Calculated properties

scalar-relativistic r2SCAN predicts that a pair of neutral He and Ba atoms in vacuum (lowest electronic state found, positive if the Ba end is positive) has a dipole moment μ at an interatomic distance of 2.4 Å of -1.76 D, a dipole moment μ at an interatomic distance of 2.6 Å of -1.86 D, a dipole moment μ at an interatomic distance of 2.8 Å of -1.83 D, a dipole moment μ at an interatomic distance of 3 Å of -1.70 D, a dipole moment μ at an interatomic distance of 3.25 Å of -1.59 D and a dipole moment μ at an interatomic distance of 3.5 Å of -1.30 D. ωB97X-D3(BJ) predicts that gaseous SiCl(OMe)3⁻ (doublet, anion of: chlorotrimethoxysilane) (remark: the ion is at best metastable) has a zero-point vibrational energy of 3.498 eV. rev-vdW-DF2 predicts that the reaction WCl5* + Zn* → WCl4* + ZnCl* on W(110) (remark: this method puts whole depositions too far uphill) has a reaction energy for separately adsorbed reactants and products of -0.34 eV. r2SCAN+rVV10 gives TiO<sub>2</sub> (anatase) ((001) film at +0.5% biaxial strain, space group I41/amd) (remark: not checked against measurements) an average bond length d<sub>av</sub> of Ti of 1.949 Å, a min. Ti bond length of 1.936 Å, an effective coordination number of Ti of 6, a Δr<sub>max</sub>(Ti) from the ideal site of 0.00 Å and a Δr<sub>max</sub>(O) from the ideal site of 0.01 Å. RPBE on rescaled r2SCAN geometries gives interstitial H diffusion in ditantalum carbide [P-3m1] (remark: not checked against measurements) an activation energy for migration in the (001) plane neglecting zero-point energy of 0.42 eV and a diffusion barrier in the (001) plane with r2SCAN zero-point correction of 0.39 eV. rev-vdW-DF2 on r2SCAN+rVV10 geometries gives one Xe atom in organosilicate glass (SiCOH) with CH3/Si = 1/3 (Si<sub>30</sub>C<sub>10</sub>O<sub>55</sub>H<sub>30</sub> model) (at one cell's bottleneck, centred 1.5 Å from the nearest atom of the undisturbed glass, closest contact Xe to H 2.81 Å) (remark: not checked against measurements; the glass is a bond-switching model) an E<sub>TS</sub> − E<sub>gas</sub> for permeation (TS: highest point of the easiest path through the glass, gas: free-gas reference state) of 1.13 eV and a diffusion barrier (highest point on the lowest-barrier path through the glass, relative to the lowest-energy site) of 1.37 eV. rev-vdW-DF2 predicts that Cu(acac)2 adsorbed on Al-terminated θ-CuAl2(001) precovered with 5.5 CH3 per nm² (1.83 nm² cell, acac: acetylacetonate) (remark: this method missed its lab check on clean surfaces; a bond is so stretched that an adsorbate may be little more than its pieces; the layer rearranges into a higher form than its reference, and a lower one may exist) has a binding energy to the surface (negative if bound) of -3.42 eV. LAK on r2SCAN geometries predicts that an O atom (bonded to 1 In, 1 Ga and 1 Zn; 2.61 Å from the defect) at interstitial H (charge +1; as a hydroxyl; nearest metals Ga at 2.4 Å, In at 2.6 Å, Zn at 2.8 Å, Ga at 3.2 Å and Zn at 3.3 Å) in InGaZnO<sub>4</sub> (amorphous, low density, 4.75 g/cm³) (remark: such values missed their lab check; a learned potential made the glass) has a ¹⁷O QCC (C_Q) of 4.60 MHz. LAK on r2SCAN geometries predicts that an In atom (bonded to 5 O; to 6 O without the defect; 3.80 Å from the defect) at an O vacancy holding two H (charge +2; as one H on metal and a hydroxyl; the missing O was bonded to 1 In and 2 Ga; nearest metals In at 1.8 Å, Ga at 1.8 Å, Ga at 2.7 Å, Ga at 2.9 Å and Ga at 3.5 Å) in amorphous indium-gallium oxide (3:1 In:Ga) (remark: such values missed their lab check, which had only other elements; a learned potential made the glass) has an indium-115 quadrupolar coupling C_Q of 344 MHz. r2SCAN+rVV10 gives NF<sub>3</sub> on Si(111) whose top Si atoms each carry one H (coverage 0.87 per nm², intact) (remark: at best metastable, as a reacted form is lower in r2SCAN+rVV10) a deformation energy of the substrate of 0.01 eV, a molecular deformation energy on adsorption of 0.00 eV, an interaction energy between the distorted adsorbate and distorted surface of -0.15 eV, an E<sub>ads</sub>,nl (nonlocal dispersion part of the adsorption energy) of -0.12 eV, a zero-point vibrational energy difference upon adsorption of 0.01 eV and a highest harmonic vibrational frequency of the adsorbate of 1038 cm⁻¹. DFT-LDA gives perovskite SrTiO3 ((110) film at -1% biaxial strain, space group C2/m, pseudocubic axes a ≤ b) (remark: the same calculation in PBEsol on the r2SCAN+rVV10 structure missed its lab check) an electronic dielectric constant along a of 6.36, an electronic dielectric constant ε<sub>∞</sub> along b of 6.36 and an ε^∞_cc of 6.33. r2SCAN+rVV10 predicts that the etch step (*O)3Si(CH3) + H2O(g) → (*O)2Si(CH3)(OH) + *OH (H2O breaking the Si-O back bond) on amorphous SiO2 with 4.1 Si-CH3 per nm² (at the Si that starts bonded to O at 1.61, O at 1.64, O at 1.66 and C at 1.84 Å, whose 1.66 Å bond breaks, 1.45 nm² cell) (remark: one patch of a glass that a learned potential made; one site of one small amorphous model) has a vacuum-referenced highest occupied eigenvalue of the slab prior to the step of -7.25 eV, an energy of the lowest unoccupied state of the initial slab, referenced to vacuum of -1.11 eV and an out-of-plane dipole change per cell at the transition state (relative to the surface before reaction, positive outwards) of 0.10 e Å.